Calculated properties

Within DFT-PBEsol, the (110) Co1 Ga1 Ru1 V1 surface [F$\bar{4}$3m] (8.2 Å film) is found to have a work function Φ of 4.69 eV.
A neutral Pt vacancy in Rb2PdPtO4 [Pm] (32-atom cell) was studied in r2SCAN-L (remark: doubtful: the average over energy may be far from the value at the Fermi level itself, and can even change the other way), where its density of states within about 0.4 eV of the Fermi energy equals 0.764 states/eV per atom.
Within DFT-r2SCAN, Cd1 Pb4 S5 [Immm] is found to have a heat of formation of -0.67 eV per atom.
Al2 Ca1 Zn4 [I4/mmm] was studied in HSE03, where its density of states within about 0.4 eV of the Fermi energy equals 0.354 states/eV per atom.
Within DFT-r2SCAN, a neutral P monovacancy in B1 P2 Ti6 [P$\bar{6}$2m] (27-atom cell) is found to have a mean outward displacement of first-shell atoms from the defect site of 0.023 angstrom and a largest atomic shift in the host crystal of 0.091 angstrom.
A neutral interstitial O atom in Ru3 Sc4 Si1 [P4/mmm] (32-atom cell, from the pure elements) was studied in r2SCAN+D3(BJ)-ATM, where its energy of formation equals -3.56 eV.
Within PET-OMAD-S+D3(BJ) (machine-learned potential), Ag1 Au3 S4 Sn2 Te2 [P1] (remark: doubtful: the cell and its end members may not have kept one structure) is found to have an enthalpy of mixing ΔH$_{mix}$ from the Cmc21 end members Ag$_2$SnS$_2$Te and Au$_2$SnS$_2$Te of 14.65 meV per atom.
Within GAM, the (100) Ag1 As1 Li2 S4 surface [I$\bar{4}$2m] (11.1 Å film) (remark: doubtful: it includes the strain energy of another functional's geometry) is found to have a surface energy of 0.45 J/m2.